{"compound": "Si(OH)3-Ge(GeH3)3 cluster model of SiGe at the second transition state of silicon–germanium bond scission by OH⁻ in aqueous medium", "system": "3 further explicit waters, etchant at 1 mol/L, associative path; at this point: Si-Ge breaks", "method": "B3LYP-D4/C-PCM", "Si–Ge distance to the leaving group [Å]": 2.866, "absolute value of the imaginary frequency [1/cm]": 70}
{"compound": "single F adatom on bare rutile TiO2(110)", "method": "transition-state theory on r²SCAN+rVV10", "remark": "this method missed its lab check on barriers; it may desorb before it hops; the search for paths was incomplete; a saddle lies slightly off the traced path; may depend on the cell and k-mesh; depends on the slab's thickness", "rate constant k_hop(25 °C) per path, easiest direction [s⁻¹]": 1e-09, "rate constant k_hop(100 °C) per path, easiest direction [s⁻¹]": 2.3e-05, "rate constant k_hop(250 °C) per path, easiest direction [s⁻¹]": 2.1, "rate constant k_hop(400 °C) per path, easiest direction [s⁻¹]": 1200}
{"compound": "hydrogen-terminated 4H-SiC(0001) with one Si-H bond per top-layer Si atom", "system": "etch step (*C)SiH3 → *CH + SiH2(g) (SiH2 leaving; once the site has reacted with 2 H2), 0.98 nm² cell", "method": "HSE06-D3(BJ)//r²SCAN+rVV10", "remark": "on the hexagonally stacked one of this polytype's two terraces", "calculated thin-slab bandgap (before the etch step, surface states included) [eV]": 3.41, "highest occupied orbital energy of the initial slab on the absolute vacuum scale [eV]": -6.41, "E_LUMO (slab, before reaction, vs. vacuum) [eV]": -2.99}
{"compound": "β-Ga2O3", "space_group": "C2/m", "system": "Br on O's site, on the O site with 3 Ga neighbours at a mean 1.91 Å, net spin 0 μB at charge +3 and 1 μB at charge +2", "method": "HISS", "remark": "one charge is never the lowest (negative U); the host also self-traps holes; such values missed their lab check", "vertical photoionisation energy for hole release from charge state +3 [eV]": 4.13}
{"compound": "alpha-cristobalite SiO2 (101) surface carrying 4.9 × 10¹⁴ single silanols/cm²", "system": "band of the bend of OH bonded to Si (the 2nd highest in wavenumber of 4 such; one mode per cell) at the reacting site after the step O-H* + Si(nPr)(OMe)3 → O-Si(nPr)(OMe)2* + MeOH, 1.6 nm² cell", "method": "r²SCAN+rVV10", "remark": "such values missed their lab check in r2SCAN+rVV10; the product may have lower forms", "harmonic vibrational frequency [1/cm]": 1003, "harmonic frequency with H replaced by D [1/cm]": 774}
{"compound": "Si-H scission in the SiGe cluster model SiH(GeH3)2-H by H2O, assisted by NH3, in water", "system": "3 further explicit waters, etchant at 1 mol/L, associative path", "method": "ωB97M-V/SMD//B3LYP-D4", "remark": "this method missed its lab check; in ωB97M-V/SMD it lies below a neighboring minimum, so is no barrier from that side", "ΔG(TS3, H transfer) vs. separated reactants at 25 °C [kJ/mol]": 98.4}
{"compound": "orthorhombic Ca1 In4 Ni1", "space_group": "Cmcm", "system": "(111) top surface, current in that plane and perpendicular to [10-1], single crystal with fully diffuse surfaces", "method": "r²SCAN + a Boltzmann size-effect model", "remark": "not checked against measurements; its bulk resistivity comes from a calculation that missed its lab check", "resistivity at 295 K for a film thickness of 5 nm [μΩ·cm]": 41.4, "resistivity at 295 K for a film thickness of 10 nm [μΩ·cm]": 31.4, "resistivity at 295 K for a film thickness of 20 nm [μΩ·cm]": 25.9}
{"compound": "single Y atom on unsupported 1H-phase MoSe2 monolayer with one substitutional O at an upper-face Se site", "method": "HSE06+rVV10 on r²SCAN+rVV10 geometries", "remark": "not checked against measurements; from below, a trap on the path costs more to leave; assumes that the spin changes freely", "ΔE‡ for downward passage through the sheet, relative to the landing site on the upper face [eV]": 2.54, "penetration barrier from below, relative to the landing site [eV]": 1.09}
{"compound": "amorphous In-Ga-Zn-O (In:Ga:Zn = 3:1:2)", "system": "In atom (bonded to 6 O; to 7 O without the defect; 3.69 Å from the defect) at interstitial H (charge -1; as a hydroxyl; nearest metals Zn at 2.6 Å, In at 2.8 Å, Ga at 2.8 Å, In at 2.8 Å and Zn at 2.9 Å)", "method": "DFT-r2SCAN", "remark": "not checked against measurements; a learned potential made the glass; it may ionize in a larger cell; metals trap two of the electrons, and in HSE06 such forms are almost never as stable as charge +1; without the cell's charged background, about 0.2 eV higher per unit of positive charge; with the core hole its sign may differ", "initial-state In 1s core-level shift (CLS) from the mean In binding energy in the defect-free film [eV]": 0.26, "initial-state In 1s core-level binding energy shift relative to the same atom in the defect-free structure [eV]": 0.14}
{"compound": "gaseous VCpF", "system": "name: (cyclopentadienyl)fluorovanadium", "method": "CCSD(T)//ωB97X-D3(BJ)", "remark": "not checked against measurements", "IE_v [eV]": 7.47, "adiabatic ionization energy (AIE) [eV]": 7.29}
{"compound": "GaN (gallium nitride)", "system": "aluminum-iron pair (Al_Ga–Fe_Ga), charge 0, spin 5/2, about C1 symmetry, nucleus: Al with 4 N at 1.89 to 1.91 Å, part of the defect, 3.18 Å from the atom with the most spin", "method": "DFT-HSE06", "remark": "the isotropic part lacks core polarization", "smallest-magnitude principal value of the ²⁷Al hyperfine tensor [MHz]": 1.59, "intermediate-magnitude principal component of A(²⁷Al) [MHz]": 1.99, "principal ²⁷Al hyperfine coupling of largest magnitude [MHz]": 3.69}
{"compound": "(2×1)-reconstructed Si0.5Ge0.5(100) with each dimer atom capped by a single Cl", "system": "C atom (in C2H5Zn; bonded to 2 H, C and Zn) of reacted ZnEt2 (split into C2H5ClZn (with Cl from the slab, on Cl) and C2H5 (on Ge)), coverage 0.82 per nm²", "method": "HSE06 ΔSCF on r²SCAN+rVV10 geometries", "remark": "its lab check passed, but had no case like this; one random arrangement of the alloy; other products may be lower", "binding energy Eb of the carbon 1s level with respect to the vacuum level of the surface without adsorbates (calibrated to one measured line) [eV]": 289.26}
{"compound": "slab model of the orthorhombic Pca21 ZrO2 (111) surface (free-standing, 6 cation layers)", "system": "polar axis c, with 1 × (OH⁻ added on the positive face and H⁺ added on the negative face), doped with 1 Ge for Zr per 46 Å² cell, dopants in the middle layers", "method": "one-shot HSE06 on r²SCAN+rVV10 orbitals and geometries", "remark": "not checked against measurements; sensitive to the arrangement of H; the k-mesh can miss a band edge", "ionisation potential at the positive polar surface [eV]": 7.31, "ionisation energy I of the surface with negative bound charge [eV]": 6.56, "P+ surface electron affinity [eV]": 2.31, "electron affinity of the negative polar surface [eV]": 1.56, "calculated Eg (counting any surface states) [eV]": 5.00}
{"compound": "surface decomposition of C2H6* to C2H5* + H* on the Al termination of NiAl(100)", "method": "harmonic transition-state theory on RPBE//rev-vdW-DF2", "200 °C forward rate constant, log10(k/s⁻¹)": -0.1, "300 °C forward rate constant, log10(k/s⁻¹)": 1.8, "400 °C forward rate constant, log10(k/s⁻¹)": 3.1, "lg(k_rev/s⁻¹) at 300 °C, site-normalised, unit coverages": -0.3, "log10 of the reactive uptake coefficient per gas-surface collision at T = 300 °C": -12.6}
{"compound": "bare W(110)", "system": "one impact of a neutral 50 eV Ar atom, incident at 55° from the normal, on a line that passes 1.28 Å from W at the top and 1.59 Å from W at the top, slab at 0 K, depths below the host's highest atom, negative above it", "method": "r²SCAN molecular dynamics", "remark": "one trajectory, not a mean", "kinetic energy of the projectile at t = 102.4 fs [eV]": 44.99}
{"compound": "adsorbate-free Ta(110)", "system": "surface Ta atom (bonded to H and 10 Ta, and to F of the adsorbate; level with the adsorbate-free surface's top heavy atom) beside reacted HF (split into F (on Ta) and H (on Ta)), coverage 0.81 per nm²", "method": "r²SCAN on r²SCAN+rVV10 geometries", "remark": "other products may be lower", "Ta Bader charge (ground state) [e]": 0.33, "Ta Bader charge (core-hole state, incl. hole charge) [e]": -0.35}
{"compound": "reaction Mo(CH2CHCH2)Cp(CO)2* → MoCp(CO)2* + CH2CHCH2* on Mo(321) precovered with 1.8 CH2CHCH2 per nm²", "system": "1.67 nm² cell", "method": "rev-vdW-DF2", "remark": "this method missed its lab check on clean surfaces' barriers; the layer rearranges into a higher form than its reference, and a lower one may exist; an adsorbate's ring lies on the surface, and has nearly left its metal; the barrier may be far too high, as the path may not begin at the reactant's lowest pose; the search may have missed a lower arrangement of the layer; the saddle is mainly another motion than the bond's breaking", "activation energy (Ea) relative to the adsorbed reactant state [eV]": 1.05}
{"compound": "CH3CH2I(ads) → CH2CH2I(ads) + H(ads) on Ru(0001) at a CH2CHCH2 precoverage of 2.9 nm⁻²", "system": "1.02 nm² cell", "method": "r²SCAN+rVV10//rev-vdW-DF2", "remark": "not checked against measurements; an adsorbed state may be short-lived", "reaction energy relative to isolated adsorbed species, without coadsorbate interactions [eV]": 0.14}
{"compound": "fluorinated (-111) surface of monoclinic HfO2 with 18.3 F atoms per nm²", "system": "C atom (bonded to 3 H and N; one of 8 alike) of intact adsorbed Sn(NMe2)4, coverage 0.76 per nm²", "method": "PBEsol ΔSCF on r²SCAN+rVV10 geometries", "remark": "its lab check passed, but had no case like this; the surface is metastable, as it has a lower form; a bond of the surface opens", "binding energy Eb of the carbon 1s level with respect to the vacuum level of the surface without adsorbates (calibrated to one measured line) [eV]": 292.45}
{"compound": "one Ar atom on free-standing monolayer h-BN with a triangular 16-atom hole (ten B and six N) whose 12 rim atoms are replaced by O", "system": "the relaxed defect's two sides differ, and one is called the upper, in its physisorption well on the upper side", "method": "HSE06-D3(BJ) on r²SCAN+rVV10 geometries", "calculated Γ-point energy gap Eg in a supercell with 112 sheet atoms [eV]": 6.04}
{"compound": "amorphous In-Ga-Zn-O (In:Ga:Zn = 1:4:1)", "system": "O atom (bonded to 3 Ga and 1 Zn; to 2 Ga and 1 Zn without the defect; 3.40 Å from the defect) at an O vacancy holding two H (charge +2; as one H on metal and a hydroxyl; the missing O was bonded to 1 In, 1 Ga and 1 Zn; nearest metals Ga at 2.0 Å, In at 2.2 Å, Zn at 2.2 Å, Ga at 3.2 Å and Ga at 3.8 Å)", "method": "DFT-r2SCAN", "remark": "such values missed their lab check; a learned potential made the glass", "¹⁷O quadrupolar coupling constant C_Q [MHz]": -3.51, "quadrupolar asymmetry": 0.73}
{"compound": "the reaction Hf(NH)F3* → HfF3* + NH* on Hf/N-terminated HfN(100)", "method": "rev-vdW-DF2", "remark": "this method missed its lab check", "activation energy (Ea) relative to the adsorbed reactant state [eV]": 2.39}
{"compound": "Al-terminated γ-TiAl(110) with one Al atom replaced by Pd at a depth of 5.5 Å", "system": "indices of the four-atom cell", "method": "rev-vdW-DF2", "height of Pd relative to the top atomic plane of the clean surface [Å]": -5.56, "displacement Δr of Pd from its nominal lattice site [Å]": 0.01, "shortest Pd–Al distance [Å]": 2.74, "shortest Pd–Ti distance [Å]": 2.84, "QTAIM charge of Pd [e]": -1.92, "maximum displacement of the host atoms [Å]": 0.08}
{"compound": "cubic Al3Sc (scandium trialuminide)", "space_group": "Pm-3m", "system": "randomly distributed substitutional Re on Al sites, 2.9 per 100 lattice sites, or 4% of the Al sites, atoms at rest, averaged over directions", "method": "PBEsol + Kubo-Greenwood", "ρ0 [μΩ·cm]": 71.8, "concentration-normalised residual resistivity of the defects [μΩ cm per % of sites]": 25}
{"compound": "amorphous oxide of In and Ga in the atomic ratio 1:1", "system": "Ga atom (bonded to 5 O at 1.88 to 2.06 Å), defect-free, quenched sample 8", "method": "LAK on r²SCAN geometries", "remark": "such values missed their lab check; a learned potential made the glass; the sign means little, as η is near 1", "gallium-71 quadrupolar coupling C_Q [MHz]": -16.3}
{"compound": "silicon substituted for carbon near the interface of SiO2 with the (1-100) face of 4H-SiC", "system": "5.6 Å into the 4H-SiC from interface 1, at a site bonded to 4 Si, Fermi level at the VBM of 4H-SiC, against Si and graphite", "method": "DFT-HSE06", "remark": "one site in one model; not checked against measurements", "E_f (q = +2) [eV]": 4.20, "E_f (q = +1) [eV]": 4.13, "E_f (q = 0) [eV]": 4.55}
{"compound": "Al(CH3)ClF* on Al/Ru-terminated RuAl(110)", "method": "RPBE//rev-vdW-DF2", "remark": "the same calculation in rev-vdW-DF2 missed its lab check", "adsorption energy ΔE_ads (exothermic negative) [eV]": -1.00, "formation energy referenced to solid Al and gas-phase CH4, HCl, HF and H2 [eV]": -2.65}
{"compound": "ordered Hf0.5Zr0.5O2", "space_group": "Pc", "system": "tungsten-yttrium pair (W_Hf–Y_Hf), polar orthorhombic phase, Hf and Zr in alternate (001) planes, charge +1", "method": "DFT-r2SCAN", "remark": "such values missed their lab check, which had only other elements", "initial-state Zr 3d core-level binding energy shift relative to the pristine crystal for an atom 3.1 Å from the defect center [eV]": 0.24}
{"compound": "adsorbed SiH3CH3 on the silicon-terminated (111) surface of C54-phase TiSi2 already bearing 8.8 bromine adatoms per square nanometer", "system": "1.36 nm² cell", "method": "optB88-vdW//rev-vdW-DF2", "remark": "the same calculation in rev-vdW-DF2 missed its lab check on clean surfaces; the surface itself rearranges; an adsorbed state may be short-lived; the layer has a lower arrangement that the search missed; the search may have missed a lower arrangement of the layer; may include a further rebuilding of the surface; the layer is metastable", "adsorption energy ΔE_ads (exothermic negative) [eV]": -0.36}
{"compound": "gaseous OF", "system": "name: oxygen monofluoride", "method": "binary-encounter-Bethe (BEB) theory on G0W0 levels//ωB97X-D3(BJ)", "remark": "not checked against measurements", "total electron-impact ionization cross section at 200 eV [Å²]": 2.58, "total electron-impact ionization cross section at 500 eV [Å²]": 1.72, "total electron-impact ionization cross section at 1000 eV [Å²]": 1.10}
{"compound": "amorphous Si3N4 with 4.3 NH2 and 4.3 NH per nm²", "system": "band of the C-H stretch of CH3 bonded to N (the 3rd highest in wavenumber of 3 such; one mode per cell) at the reacting site after the step N-H* + Hf(NMe2)4 → N-Hf(NMe2)3* + HNMe2, 1.2 nm² cell", "method": "rev-vdW-DF2", "remark": "one small patch, and a learned potential made the glass; the product may have lower forms", "mean length of the bonds involved in the stretch [Å]": 1.110}
{"compound": "hexagonal NbSi2 (niobium disilicide)", "space_group": "P6222", "system": "one P atom captured by the Nb monovacancy, P next to 4 Nb and 9 Si, host Si displaced off the lattice sites, including the vacancy's formation, P taken from P2 gas, removed Nb referred to the pure element", "method": "DFT-r2SCAN", "remark": "not checked against measurements", "solution energy without ZPE correction [eV]": 3.71, "zero-point-corrected energy of solution ΔE_sol [eV]": 3.73}